Simulation summary

When orthorhombic AlAu2V8SiB4 in Imm2, #44 is calculated with MACE-MPA-0 (machine-learned potential), the transverse speed of sound in a polycrystal is 2.598 km/s and the elastic Debye temperature is 371.6 K. When the (001) surface of Pd2Ni in I4/mmm (10.9 Å film) is calculated with DFT (PBEsol), the mean distance to the nearest neighbour is 2.555 Å, the distance between the film's outermost nuclei is 8.811 Å and the shortest distance between two atoms is 2.546 Å. When wolframite-type VFeO4(001) surface in P2/c, #13 (4.8 Å thick) is calculated with hybrid DFT (HSE06) (remark: not the ground state), the calculated band gap is 3.17 eV. In the lab, bulk VFeO4 (P-1) shows an optical gap of 2.1 eV. We ran DFT (r2SCAN) on the point defect B_P in orthorhombic Cu3PS4 in Pmn21, #31 (1 out of 4) and found that its lattice constant a is 7.148 Å, its lattice constant b is 6.237 Å, its lattice constant c is 6.022 Å, its mean distance from the doped site to its 4 nearest neighbours is 1.942 Å and its change in volume per atom is -2.119 %.